Relaxed structures from a DFT study of these cases:
- diethylzinc adsorbed on a full inhibitor layer of (dimethylamino)trimethylsilane (bound by SiMe3(NMe2) + H* → SiC3H9* + C2H7N; 2.5 per nm²) on amorphous HfO2 with 6.7 OH per nm²
- the reaction O-H* + ZnEt2 → O-ZnEt* + C2H6 (ZnEt2 = diethylzinc) at a full inhibitor layer of (dimethylamino)trimethylsilane (bound by SiMe3(NMe2) + H* → SiC3H9* + C2H7N; 2.5 per nm²) on amorphous HfO2 with 6.7 OH per nm²
- the reaction O-[C3H9Si]* + ZnEt2 → O-ZnEt* + [C3H9Si]Et (ZnEt2 = diethylzinc) at a full inhibitor layer of (dimethylamino)trimethylsilane (bound by SiMe3(NMe2) + H* → SiC3H9* + C2H7N; 2.5 per nm²) on amorphous HfO2 with 6.7 OH per nm²
- diethylzinc adsorbed on a full inhibitor layer of (dimethylamino)trimethylsilane (bound by SiMe3(NMe2) + H* → SiC3H9* + C2H7N; 2.5 per nm²), less one molecule per cell, on amorphous HfO2 with 6.7 OH per nm²
- the reaction O-H* + ZnEt2 → O-ZnEt* + C2H6 (ZnEt2 = diethylzinc) at a full inhibitor layer of (dimethylamino)trimethylsilane (bound by SiMe3(NMe2) + H* → SiC3H9* + C2H7N; 2.5 per nm²), less one molecule per cell, on amorphous HfO2 with 6.7 OH per nm²
- the reaction O-[C3H9Si]* + ZnEt2 → O-ZnEt* + [C3H9Si]Et (ZnEt2 = diethylzinc) at a full inhibitor layer of (dimethylamino)trimethylsilane (bound by SiMe3(NMe2) + H* → SiC3H9* + C2H7N; 2.5 per nm²), less one molecule per cell, on amorphous HfO2 with 6.7 OH per nm²

They can include metastable forms and reference structures, such as a clean host or a free molecule. Learned potentials proposed many of the starting structures, and made any amorphous part.

A slab (C11H42Hf28O63Si3Zn), relaxed in r2SCAN+rVV10 with the first 49 atoms held:
148
Lattice="11.0452 0 0 -0.3012 10.8186 0 0 0 30" pbc="T T F"
H 3.936 6.808 6
O 4.147 7.473 6.655
H 0.503 1.544 7.021
H 2.618 3.776 7.005
O 1.034 0.885 7.479
O 1.971 3.436 7.627
H 6.892 8.544 7.691
O 1.544 9.102 7.87
O 9.528 8.735 8.066
Hf 3.057 7.979 8.209
H 4.377 10.627 8.22
O 2.018 6.307 8.3
O 4.565 9.685 8.312
O 6.901 8.257 8.61
Hf -0.088 9.996 8.559
O 10.165 4.413 8.75
Hf 2.333 1.742 8.914
O 4.261 1.958 8.916
Hf 1.026 4.792 8.981
H 6.879 6.044 8.958
O 9.872 0.572 9.287
O 6.962 5.309 9.578
O 7.571 2.533 9.751
Hf 8.725 8.243 9.782
O 1.72 0.124 9.932
Hf 5.617 9.168 10.042
O 1.548 3.061 10.13
Hf 8.717 4.309 10.109
O 3.958 7.954 10.117
Hf 5.618 2.347 10.356
O 9.403 6.454 10.389
O 10.53 9.066 10.431
O 5.564 0.263 10.567
Hf 8.797 1.012 10.78
O 7.66 9.826 10.836
O 0.983 5.385 10.872
O 5.046 4.194 10.951
O 6.887 7.56 10.973
O 9.74 2.813 11.216
Hf 6.206 5.764 11.69
O 1.466 8.172 11.661
Hf 0.733 10.249 11.7
Hf -0.152 6.857 11.828
Hf 0.517 3.438 11.92
O 7.726 4.499 11.956
O 4.279 2.079 12.061
O 6.846 1.814 12.203
Hf 3.387 7.977 12.179
O 5.192 9.052 12.168
O 9.969 0.171 12.265
O 4.167 6.126 12.348
O 0.997 1.485 12.36
Hf 5.17 0.311 12.649
O 10.286 5.044 12.598
O 2.785 10.214 12.575
Hf 7.367 8.697 12.749
Hf 4.037 3.955 12.832
O 9.396 8.104 12.794
O 2.055 4.011 13.147
O 6.737 6.892 13.47
O 6.707 10.464 13.498
Hf 7.481 3.148 13.587
O 5.808 4.307 13.608
O 0.455 9.877 13.754
O 0.363 6.902 13.916
Hf 10.773 1.054 14
O -0.07 3.145 14.201
O 3.024 8.128 14.215
O 8.847 1.729 14.321
Hf 10.231 5.156 14.577
O 4.215 10.813 14.577
Hf 10.114 8.586 14.734
O 3.823 2.703 14.774
O 8.288 4.692 14.844
O 7.943 8.755 14.846
Hf 2.278 10.092 14.751
O 6.482 1.889 14.941
H 5.709 4.905 14.996
O 3.298 5.159 15.042
O 1.533 1.211 15.096
Hf 1.874 3.307 15.096
Hf 7.887 0.144 15.175
Hf 2.013 6.708 15.253
Hf 7.431 6.666 15.378
O 9.612 10.511 15.398
O 9.479 6.836 15.636
O 0.788 5.028 15.754
Hf 4.846 1.477 15.937
O 5.817 5.379 15.887
O 1.075 8.596 15.952
O 3.351 0.029 16.717
O 6.64 0.22 16.844
Hf 4.111 5.035 16.978
O 6.774 7.554 17.014
O 2.855 6.696 17.099
H 10.409 2.882 17.173
O 2.506 3.59 17.163
H 2.671 0.292 17.348
H 0.303 1.4 17.403
O 5.043 3.04 17.385
H 6.138 7.115 17.592
H 5.944 3.158 17.707
Zn 1.729 8.15 17.829
C 0.008 2.341 17.877
H 7.656 4.142 18.006
H 8.363 8.824 17.994
H 9.097 10.444 18.069
H 0.216 5.54 18.315
Si 1.45 3.392 18.445
H 8.317 5.721 18.393
Si 6.66 10.598 18.428
C 8.339 9.785 18.508
O 5.064 5.682 18.611
H 5.026 8.703 18.608
H 10.435 2.095 18.746
C 7.816 4.848 18.826
H 4.301 10.28 18.906
H 7.885 2.008 19.028
C 0.812 5.024 19.072
C 5.189 9.668 19.088
H 0.528 10.698 19.22
C 7.11 1.349 19.427
H 3.074 1.786 19.436
H 1.63 5.682 19.375
H 6.171 1.901 19.457
H 8.517 4.384 19.526
C 1.114 8.629 19.602
H 8.628 9.629 19.552
Si 6.258 5.431 19.711
H 0.102 8.215 19.678
C 2.423 2.58 19.81
H 7.099 7.757 19.916
C 1.107 10.115 19.942
H 0.18 4.863 19.951
H 2.12 10.521 19.955
H 5.27 9.514 20.166
H 3.063 3.326 20.286
H 1.723 8.079 20.326
H 7.379 1.119 20.462
H 1.778 2.154 20.581
H 5.242 3.316 20.596
C 6.722 7 20.604
H 0.675 10.315 20.93
C 5.668 4.228 21.012
H 5.873 7.418 21.148
H 7.512 6.786 21.331
H 4.897 4.705 21.623
H 6.485 3.938 21.678

A slab (C9H38Hf28O63Si3), relaxed in r2SCAN+rVV10 with the first 49 atoms held:
141
Lattice="11.0452 0 0 -0.3012 10.8186 0 0 0 30" pbc="T T F"
H 3.936 6.808 6
O 4.147 7.473 6.655
H 0.503 1.544 7.021
H 2.618 3.776 7.005
O 1.034 0.885 7.479
O 1.971 3.436 7.627
H 6.892 8.544 7.691
O 1.544 9.102 7.87
O 9.528 8.735 8.066
Hf 3.057 7.979 8.209
H 4.377 10.627 8.22
O 2.018 6.307 8.3
O 4.565 9.685 8.312
O 6.901 8.257 8.61
Hf -0.088 9.996 8.559
O 10.165 4.413 8.75
Hf 2.333 1.742 8.914
O 4.261 1.958 8.916
Hf 1.026 4.792 8.981
H 6.879 6.044 8.958
O 9.872 0.572 9.287
O 6.962 5.309 9.578
O 7.571 2.533 9.751
Hf 8.725 8.243 9.782
O 1.72 0.124 9.932
Hf 5.617 9.168 10.042
O 1.548 3.061 10.13
Hf 8.717 4.309 10.109
O 3.958 7.954 10.117
Hf 5.618 2.347 10.356
O 9.403 6.454 10.389
O 10.53 9.066 10.431
O 5.564 0.263 10.567
Hf 8.797 1.012 10.78
O 7.66 9.826 10.836
O 0.983 5.385 10.872
O 5.046 4.194 10.951
O 6.887 7.56 10.973
O 9.74 2.813 11.216
Hf 6.206 5.764 11.69
O 1.466 8.172 11.661
Hf 0.733 10.249 11.7
Hf -0.152 6.857 11.828
Hf 0.517 3.438 11.92
O 7.726 4.499 11.956
O 4.279 2.079 12.061
O 6.846 1.814 12.203
Hf 3.387 7.977 12.179
O 5.192 9.052 12.168
O 9.96 0.182 12.265
O 0.993 1.492 12.35
O 4.172 6.121 12.345
Hf 5.177 0.305 12.644
O 10.288 5.045 12.596
O 2.785 10.194 12.568
Hf 4.037 3.959 12.809
O 9.404 8.101 12.797
Hf 7.38 8.696 12.751
O 2.069 3.998 13.157
O 6.738 6.891 13.469
O 6.709 10.464 13.49
Hf 7.488 3.144 13.583
O 5.806 4.309 13.589
O 0.439 9.913 13.732
O 0.382 6.883 13.923
Hf 10.778 1.07 13.995
O -0.067 3.163 14.207
O 2.995 8.106 14.243
O 8.85 1.74 14.312
O 4.499 0.018 14.557
Hf 10.233 5.161 14.581
O 8.293 4.693 14.828
Hf 10.137 8.609 14.752
Hf 2.25 10.08 14.754
O 6.482 1.884 14.938
O 3.863 2.804 14.874
H 5.763 4.858 14.933
O 7.935 8.765 14.856
O 1.548 1.241 15.078
Hf 1.862 3.345 15.115
O 3.213 5.234 15.135
Hf 7.891 0.148 15.166
Hf 7.437 6.664 15.37
Hf 1.9 6.825 15.382
O 9.612 10.532 15.396
O 9.473 6.842 15.625
O 0.756 5.046 15.817
Hf 4.847 1.448 15.938
O 5.862 5.294 15.859
O 0.987 8.643 15.87
O 3.064 10.816 16.683
O 6.653 0.215 16.845
Hf 4.181 4.853 16.9
O 6.722 7.511 17.004
H 10.378 3.044 17.214
O 2.52 3.477 17.183
O 2.934 6.595 17.214
H 0.116 1.453 17.31
H 2.697 0.163 17.354
O 5.09 2.942 17.462
H 6.085 7.038 17.556
H 5.978 3.022 17.83
C 10.971 2.384 17.854
H 8.326 8.764 17.939
H 7.641 4.159 17.998
H 3.029 7.133 18.003
H 9.13 10.348 18.06
Si 6.698 10.587 18.42
Si 1.5 3.187 18.469
H 8.288 5.714 18.48
C 8.342 9.711 18.477
O 5.02 5.645 18.553
H 5.051 8.735 18.609
H 10.35 2.136 18.72
H 0.623 5.485 18.664
C 7.771 4.825 18.856
H 7.954 1.998 18.957
H 4.336 10.312 18.955
C 5.221 9.689 19.108
H 2.569 1.044 19.22
C 1.117 4.785 19.342
C 7.233 1.325 19.427
H 8.615 9.512 19.518
H 6.301 1.868 19.582
H 8.443 4.329 19.562
C 2.34 2.019 19.658
H 2.025 5.261 19.722
Si 6.176 5.38 19.689
H 3.28 2.44 20.018
H 6.999 7.701 19.971
H 0.455 4.607 20.194
H 5.328 9.515 20.179
H 7.623 1.075 20.418
H 1.702 1.839 20.527
H 5.129 3.248 20.467
C 6.595 6.933 20.631
C 5.521 4.15 20.935
H 5.725 7.343 21.147
H 7.355 6.706 21.385
H 4.703 4.607 21.499
H 6.29 3.847 21.65

A slab (C13H48Hf28O63Si3Zn), relaxed in r2SCAN+rVV10 with the first 49 atoms held:
156
Lattice="11.0452 0 0 -0.3012 10.8186 0 0 0 30" pbc="T T F"
H 3.936 6.808 6
O 4.147 7.473 6.655
H 0.503 1.544 7.021
H 2.618 3.776 7.005
O 1.034 0.885 7.479
O 1.971 3.436 7.627
H 6.892 8.544 7.691
O 1.544 9.102 7.87
O 9.528 8.735 8.066
Hf 3.057 7.979 8.209
H 4.377 10.627 8.22
O 2.018 6.307 8.3
O 4.565 9.685 8.312
O 6.901 8.257 8.61
Hf -0.088 9.996 8.559
O 10.165 4.413 8.75
Hf 2.333 1.742 8.914
O 4.261 1.958 8.916
Hf 1.026 4.792 8.981
H 6.879 6.044 8.958
O 9.872 0.572 9.287
O 6.962 5.309 9.578
O 7.571 2.533 9.751
Hf 8.725 8.243 9.782
O 1.72 0.124 9.932
Hf 5.617 9.168 10.042
O 1.548 3.061 10.13
Hf 8.717 4.309 10.109
O 3.958 7.954 10.117
Hf 5.618 2.347 10.356
O 9.403 6.454 10.389
O 10.53 9.066 10.431
O 5.564 0.263 10.567
Hf 8.797 1.012 10.78
O 7.66 9.826 10.836
O 0.983 5.385 10.872
O 5.046 4.194 10.951
O 6.887 7.56 10.973
O 9.74 2.813 11.216
Hf 6.206 5.764 11.69
O 1.466 8.172 11.661
Hf 0.733 10.249 11.7
Hf -0.152 6.857 11.828
Hf 0.517 3.438 11.92
O 7.726 4.499 11.956
O 4.279 2.079 12.061
O 6.846 1.814 12.203
Hf 3.387 7.977 12.179
O 5.192 9.052 12.168
O 9.958 0.181 12.266
O 4.167 6.125 12.339
O 0.984 1.496 12.356
Hf 5.17 0.305 12.642
O 10.291 5.042 12.607
O 2.78 10.202 12.562
Hf 4.025 3.964 12.808
O 9.41 8.096 12.805
Hf 7.378 8.698 12.754
O 2.058 3.992 13.168
O 6.735 6.894 13.464
O 6.702 10.462 13.499
Hf 7.483 3.138 13.579
O 5.806 4.303 13.567
O 0.433 9.914 13.731
O 0.401 6.858 13.929
Hf 10.771 1.068 13.999
O 3.02 8.137 14.245
O 8.846 1.73 14.304
O -0.066 3.163 14.262
O 4.491 0.038 14.552
Hf 10.227 5.138 14.593
O 8.297 4.69 14.815
Hf 10.129 8.61 14.756
Hf 2.245 10.109 14.758
O 3.884 2.817 14.867
H 5.775 4.84 14.919
O 7.933 8.764 14.857
O 6.494 1.883 14.953
O 1.559 1.229 15.071
O 3.214 5.291 15.09
Hf 7.883 0.145 15.177
Hf 1.896 3.308 15.151
Hf 1.918 6.862 15.34
Hf 7.428 6.65 15.365
O 9.607 10.529 15.405
O 9.472 6.837 15.617
O 5.875 5.271 15.84
O 0.719 5.062 15.912
O 0.994 8.66 15.859
Hf 4.857 1.448 15.952
O 3.371 0.017 16.685
O 6.623 0.194 16.851
Hf 4.16 4.825 16.872
O 6.687 7.486 16.985
O 2.514 3.587 17.112
H 0.366 1.777 17.268
O 2.761 6.504 17.269
H 2.744 0.153 17.403
O 5.098 2.944 17.451
H 6.073 6.992 17.549
H 5.983 3.041 17.821
H 9.838 1.355 17.932
Zn 1.168 4.773 17.897
H 2.917 7.064 18.036
H 0.667 9.792 17.999
H 8.106 8.612 18.123
H 8.981 10.151 18.101
C 10.798 1.817 18.173
H 7.595 4.058 18.156
H 10.6 2.861 18.435
H 4.893 8.645 18.43
Si 6.544 10.506 18.437
O 4.969 5.692 18.501
H 8.161 5.66 18.574
C 8.166 9.6 18.577
H 4.158 10.191 18.879
C 7.656 4.777 18.979
C 5.043 9.562 19.001
H 2.912 1.747 19.102
C 0.667 9.95 19.082
H 7.766 1.881 19.231
H 10.587 6.068 19.314
C 6.963 1.2 19.527
H -0.087 9.271 19.489
H 1.635 9.617 19.468
Si 0.622 0.915 19.577
H 6.026 1.758 19.556
C 0.394 5.423 19.552
H 8.435 9.489 19.632
H 8.313 4.35 19.742
Si 6.014 5.333 19.716
H 1.757 7.093 19.915
C 2.261 1.75 19.985
H -0.015 4.579 20.118
H 5.128 9.31 20.06
H 2.077 2.812 20.188
H 4.69 3.3 20.214
H 6.876 7.616 20.169
C 1.406 6.185 20.414
H 7.172 0.888 20.555
H 2.289 5.581 20.642
C 5.21 4.051 20.81
C 6.391 6.834 20.755
H 9.593 0.544 20.891
H 3.133 0.032 21.021
C 10.577 0.967 21.101
C 2.965 1.1 21.182
H 5.485 7.248 21.202
H 3.939 1.553 21.38
H 10.429 1.995 21.444
H 4.463 4.532 21.448
H 0.975 6.504 21.369
H 5.924 3.54 21.461
H 7.067 6.558 21.57
H 11.013 0.399 21.926
H 2.371 1.2 22.092

A slab (C8H34Hf28O63Si2Zn), relaxed in r2SCAN+rVV10 with the first 49 atoms held:
136
Lattice="11.0452 0 0 -0.3012 10.8186 0 0 0 30" pbc="T T F"
H 3.936 6.808 6
O 4.147 7.473 6.655
H 0.503 1.544 7.021
H 2.618 3.776 7.005
O 1.034 0.885 7.479
O 1.971 3.436 7.627
H 6.892 8.544 7.691
O 1.544 9.102 7.87
O 9.528 8.735 8.066
Hf 3.057 7.979 8.209
H 4.377 10.627 8.22
O 2.018 6.307 8.3
O 4.565 9.685 8.312
O 6.901 8.257 8.61
Hf -0.088 9.996 8.559
O 10.165 4.413 8.75
Hf 2.333 1.742 8.914
O 4.261 1.958 8.916
Hf 1.026 4.792 8.981
H 6.879 6.044 8.958
O 9.872 0.572 9.287
O 6.962 5.309 9.578
O 7.571 2.533 9.751
Hf 8.725 8.243 9.782
O 1.72 0.124 9.932
Hf 5.617 9.168 10.042
O 1.548 3.061 10.13
Hf 8.717 4.309 10.109
O 3.958 7.954 10.117
Hf 5.618 2.347 10.356
O 9.403 6.454 10.389
O 10.53 9.066 10.431
O 5.564 0.263 10.567
Hf 8.797 1.012 10.78
O 7.66 9.826 10.836
O 0.983 5.385 10.872
O 5.046 4.194 10.951
O 6.887 7.56 10.973
O 9.74 2.813 11.216
Hf 6.206 5.764 11.69
O 1.466 8.172 11.661
Hf 0.733 10.249 11.7
Hf -0.152 6.857 11.828
Hf 0.517 3.438 11.92
O 7.726 4.499 11.956
O 4.279 2.079 12.061
O 6.846 1.814 12.203
Hf 3.387 7.977 12.179
O 5.192 9.052 12.168
O 9.96 0.18 12.263
O 4.167 6.127 12.339
O 0.988 1.495 12.356
Hf 5.172 0.306 12.646
O 10.286 5.042 12.602
O 2.781 10.202 12.568
Hf 4.027 3.963 12.807
O 9.411 8.095 12.807
Hf 7.379 8.694 12.754
O 2.059 3.998 13.165
O 6.735 6.893 13.47
O 6.705 10.46 13.49
Hf 7.477 3.142 13.578
O 5.804 4.312 13.572
O 0.435 9.911 13.731
O 0.399 6.854 13.93
Hf 10.769 1.068 13.993
O -0.068 3.161 14.246
O 8.846 1.738 14.306
O 3.014 8.131 14.25
O 4.498 0.02 14.561
Hf 10.219 5.137 14.586
O 3.88 2.806 14.848
O 8.291 4.69 14.824
Hf 10.13 8.613 14.759
Hf 2.245 10.104 14.762
O 6.481 1.878 14.928
H 5.765 4.856 14.939
O 7.93 8.765 14.861
O 1.549 1.225 15.077
Hf 1.895 3.294 15.141
O 3.213 5.292 15.102
Hf 7.884 0.148 15.166
Hf 1.907 6.857 15.341
Hf 7.425 6.658 15.378
O 9.606 10.534 15.395
O 9.472 6.836 15.615
Hf 4.855 1.45 15.949
O 0.713 5.041 15.901
O 5.863 5.287 15.857
O 0.991 8.658 15.862
O 3.364 0.031 16.693
O 6.654 0.232 16.85
Hf 4.14 4.821 16.884
O 6.713 7.493 17.015
O 2.513 3.552 17.103
O 2.682 6.461 17.298
H 2.706 0.247 17.361
O 5.119 2.955 17.438
H 6.091 7.007 17.576
H 6.021 3.072 17.759
Zn 1.123 4.72 17.869
H 8.288 8.769 17.912
H 2.866 7.031 18.05
H 9.149 10.318 18.109
H 7.574 4.23 18.263
Si 6.711 10.622 18.433
O 4.9 5.703 18.522
C 8.328 9.697 18.481
H 5.062 8.784 18.636
H 8.078 5.809 18.827
H 8.076 1.987 18.952
H 4.346 10.359 18.999
C 7.575 4.888 19.138
C 5.235 9.738 19.136
C 7.305 1.365 19.416
H 10.735 6.044 19.439
H 8.566 9.446 19.519
H 6.409 1.969 19.557
C 0.285 5.134 19.562
H 10.622 4.344 19.824
Si 5.873 5.334 19.794
H 8.195 4.416 19.903
H 4.66 3.181 20.159
H 5.355 9.557 20.205
H 7.67 1.101 20.413
H 2.056 6.077 20.448
H 6.665 7.6 20.408
C 1.313 5.309 20.685
C 5.068 3.972 20.792
H 1.866 4.384 20.867
C 6.108 6.808 20.912
H 5.153 7.22 21.246
H 4.237 4.393 21.364
H 5.763 3.518 21.503
H 0.845 5.599 21.631
H 6.673 6.515 21.801

A slab (C10H40Hf28O63Si2Zn), relaxed in r2SCAN+rVV10 with the first 49 atoms held:
144
Lattice="11.0452 0 0 -0.3012 10.8186 0 0 0 30" pbc="T T F"
H 3.936 6.808 6
O 4.147 7.473 6.655
H 0.503 1.544 7.021
H 2.618 3.776 7.005
O 1.034 0.885 7.479
O 1.971 3.436 7.627
H 6.892 8.544 7.691
O 1.544 9.102 7.87
O 9.528 8.735 8.066
Hf 3.057 7.979 8.209
H 4.377 10.627 8.22
O 2.018 6.307 8.3
O 4.565 9.685 8.312
O 6.901 8.257 8.61
Hf -0.088 9.996 8.559
O 10.165 4.413 8.75
Hf 2.333 1.742 8.914
O 4.261 1.958 8.916
Hf 1.026 4.792 8.981
H 6.879 6.044 8.958
O 9.872 0.572 9.287
O 6.962 5.309 9.578
O 7.571 2.533 9.751
Hf 8.725 8.243 9.782
O 1.72 0.124 9.932
Hf 5.617 9.168 10.042
O 1.548 3.061 10.13
Hf 8.717 4.309 10.109
O 3.958 7.954 10.117
Hf 5.618 2.347 10.356
O 9.403 6.454 10.389
O 10.53 9.066 10.431
O 5.564 0.263 10.567
Hf 8.797 1.012 10.78
O 7.66 9.826 10.836
O 0.983 5.385 10.872
O 5.046 4.194 10.951
O 6.887 7.56 10.973
O 9.74 2.813 11.216
Hf 6.206 5.764 11.69
O 1.466 8.172 11.661
Hf 0.733 10.249 11.7
Hf -0.152 6.857 11.828
Hf 0.517 3.438 11.92
O 7.726 4.499 11.956
O 4.279 2.079 12.061
O 6.846 1.814 12.203
Hf 3.387 7.977 12.179
O 5.192 9.052 12.168
O 9.965 0.162 12.255
O 0.988 1.476 12.333
O 4.175 6.115 12.34
O 2.797 10.176 12.541
Hf 5.17 0.306 12.627
O 10.299 5.043 12.597
Hf 7.384 8.704 12.743
Hf 4.036 3.99 12.789
O 9.4 8.094 12.786
O 2.091 3.883 13.155
O 6.74 6.886 13.47
O 6.693 10.462 13.495
Hf 7.483 3.129 13.615
O 5.786 4.266 13.618
O 0.459 9.883 13.738
O 0.374 6.895 13.93
Hf 10.791 1.065 13.98
O -0.066 3.155 14.216
O 2.988 8.12 14.239
O 8.864 1.732 14.252
O 4.417 0.183 14.501
Hf 10.215 5.158 14.58
Hf 2.269 10.102 14.737
O 8.275 4.69 14.809
Hf 10.128 8.592 14.753
O 7.95 8.768 14.828
H 5.793 4.856 14.958
O 3.204 5.189 15.017
Hf 7.92 0.138 15.15
O 1.58 1.224 15.059
O 6.573 1.873 15.098
O 3.916 2.855 15.226
Hf 1.863 3.323 15.15
Hf 7.391 6.694 15.37
Hf 1.947 6.767 15.36
O 9.637 10.531 15.353
O 9.429 6.831 15.618
O 0.749 5.056 15.793
O 5.874 5.3 15.879
O 0.973 8.607 15.944
Hf 4.931 1.327 16.075
O 3.142 10.649 16.675
O 6.224 10.692 16.682
Hf 4.174 4.655 16.829
O 6.485 7.764 16.822
H 6.135 9.748 16.933
O 3.029 6.503 17.117
H 10.271 2.996 17.153
O 2.362 3.561 17.225
H 0.101 1.466 17.365
H 5.841 7.299 17.368
H 8.982 8.771 17.437
H 2.742 10.368 17.508
O 5.023 2.768 17.598
C 10.866 2.403 17.856
H 9.404 10.393 17.925
H 3.072 6.967 17.96
Zn 0.474 8.998 18.011
C 9.581 9.338 18.161
H 7.785 4.472 18.285
H 7.993 6.232 18.377
H 5.432 2.83 18.464
Si 1.316 3.33 18.493
H 0.327 5.601 18.511
O 4.889 5.341 18.555
H 10.207 2.146 18.691
H 3.065 8.931 18.731
C 7.732 5.339 18.952
C 0.811 4.954 19.247
C 2.076 8.708 19.158
H 2.582 1.369 19.281
H 2.058 7.615 19.283
C 9.058 9.031 19.569
C 2.229 2.295 19.742
H 8.503 5.217 19.718
H 1.68 5.479 19.652
Si 6.027 5.505 19.715
H 7.985 9.23 19.665
H 5.914 7.972 19.776
H 9.213 7.983 19.843
H 3.104 2.83 20.12
H 0.111 4.795 20.072
H 9.568 9.633 20.326
C 5.815 7.174 20.518
H 1.948 10.403 20.543
H 1.603 2.028 20.597
H 5.963 3.15 20.61
C 1.969 9.313 20.565
C 5.801 4.16 21.001
H 4.823 7.26 20.969
H 1.048 8.991 21.057
H 2.803 9.021 21.213
H 6.559 7.361 21.296
H 4.795 4.19 21.426
H 6.508 4.291 21.824

A slab (C10H40Hf28O63Si2Zn), relaxed in r2SCAN+rVV10 with the first 49 atoms held:
144
Lattice="11.0452 0 0 -0.3012 10.8186 0 0 0 30" pbc="T T F"
H 3.936 6.808 6
O 4.147 7.473 6.655
H 0.503 1.544 7.021
H 2.618 3.776 7.005
O 1.034 0.885 7.479
O 1.971 3.436 7.627
H 6.892 8.544 7.691
O 1.544 9.102 7.87
O 9.528 8.735 8.066
Hf 3.057 7.979 8.209
H 4.377 10.627 8.22
O 2.018 6.307 8.3
O 4.565 9.685 8.312
O 6.901 8.257 8.61
Hf -0.088 9.996 8.559
O 10.165 4.413 8.75
Hf 2.333 1.742 8.914
O 4.261 1.958 8.916
Hf 1.026 4.792 8.981
H 6.879 6.044 8.958
O 9.872 0.572 9.287
O 6.962 5.309 9.578
O 7.571 2.533 9.751
Hf 8.725 8.243 9.782
O 1.72 0.124 9.932
Hf 5.617 9.168 10.042
O 1.548 3.061 10.13
Hf 8.717 4.309 10.109
O 3.958 7.954 10.117
Hf 5.618 2.347 10.356
O 9.403 6.454 10.389
O 10.53 9.066 10.431
O 5.564 0.263 10.567
Hf 8.797 1.012 10.78
O 7.66 9.826 10.836
O 0.983 5.385 10.872
O 5.046 4.194 10.951
O 6.887 7.56 10.973
O 9.74 2.813 11.216
Hf 6.206 5.764 11.69
O 1.466 8.172 11.661
Hf 0.733 10.249 11.7
Hf -0.152 6.857 11.828
Hf 0.517 3.438 11.92
O 7.726 4.499 11.956
O 4.279 2.079 12.061
O 6.846 1.814 12.203
Hf 3.387 7.977 12.179
O 5.192 9.052 12.168
O 9.968 0.184 12.257
O 0.999 1.493 12.348
O 4.182 6.126 12.35
Hf 5.175 0.303 12.633
O 10.284 5.046 12.595
O 2.781 10.187 12.554
Hf 4.037 3.954 12.818
O 9.406 8.108 12.818
Hf 7.389 8.688 12.755
O 2.068 4.014 13.149
O 6.764 6.884 13.478
O 6.721 10.462 13.481
Hf 7.481 3.155 13.584
O 5.806 4.329 13.602
O 0.437 9.909 13.734
O 0.393 6.877 13.925
Hf 10.782 1.074 13.987
O -0.058 3.163 14.201
O 3.004 8.102 14.245
O 8.854 1.758 14.291
O 4.48 0.029 14.526
Hf 10.244 5.156 14.579
O 3.86 2.797 14.819
O 8.289 4.711 14.831
Hf 10.152 8.614 14.781
Hf 2.246 10.076 14.751
H 5.748 4.942 14.924
O 7.913 8.754 14.895
O 6.498 1.891 14.96
Hf 7.887 0.17 15.146
O 1.551 1.235 15.074
Hf 1.87 3.339 15.106
O 3.218 5.225 15.134
Hf 7.464 6.675 15.383
Hf 1.913 6.816 15.387
O 9.601 10.544 15.37
O 9.484 6.83 15.61
O 0.767 5.042 15.819
Hf 4.829 1.437 15.923
O 5.845 5.381 15.853
O 1.002 8.641 15.867
O 6.529 0.168 16.736
O 3.095 10.788 16.672
Hf 4.186 4.839 16.905
O 2.556 3.429 17.159
O 2.965 6.586 17.223
O 6.863 7.463 17.176
H 0 1.586 17.251
H 10.408 3.251 17.323
H 9.74 9.152 17.325
H 2.824 0.038 17.442
O 5.138 2.945 17.401
H 6.115 10.304 17.414
H 6.15 6.989 17.634
H 6.044 3.027 17.718
C 10.959 2.483 17.872
H 7.732 3.987 18.012
H 3.06 7.137 18.006
H 4.43 9.064 18.082
H 9.801 7.625 18.167
C 9.565 8.687 18.305
Si 1.583 3.074 18.473
O 5.055 5.52 18.588
H 8.272 5.558 18.57
Zn 7.647 8.861 18.635
H 10.352 2.211 18.741
C 7.789 4.631 18.897
H 0.912 5.404 18.915
H 0.541 9.213 18.962
C 4.665 8.97 19.148
H 1.968 0.716 19.178
H 3.457 1.674 19.339
C 10.545 9.32 19.294
H 4.66 7.902 19.382
H 10.354 10.39 19.425
H 5.971 10.687 19.373
C 2.372 1.693 19.46
C 1.404 4.619 19.495
C 6.02 9.597 19.501
H 8.463 4.144 19.607
Si 6.14 5.019 19.719
H 3.835 9.43 19.698
H 2.373 5.002 19.828
H 5.485 2.612 20.005
H 10.472 8.864 20.285
H 0.801 4.426 20.386
H 2.166 1.811 20.527
C 5.51 3.509 20.625
H 6.87 7.254 20.552
H 6.2 9.473 20.576
H 4.497 3.676 21.002
C 6.438 6.351 20.988
H 6.147 3.297 21.488
H 5.513 6.641 21.492
H 7.134 5.99 21.75
